Simulation summary

Formula  Space group  System  Method  Remark  Result
BaSrNiO3  Imm2  under an applied pressure of 3 GPa  PBE  doubtful  DOS within ~0.2 eV of EF 0.365 states/eV per atom
MnP-type platinum monosilicide  -  -  revTPSS  -  DOS within ~0.2 eV of EF 0.222 states/eV per atom
ordered TaSi1.5Ge0.5C2  P3m1  -  PBE  -  DOS within ~0.2 eV of EF 0.462 states/eV per atom
VCo3  I4/mmm  -  LDA  -  DOS within ~0.2 eV of EF 1.323 states/eV per atom; mean carrier speed at the Fermi energy 2.073 10⁵ m/s; spin polarisation of the electronic states near the Fermi level 4.33 %; maximum atom-resolved spin moment 0.586 μ_B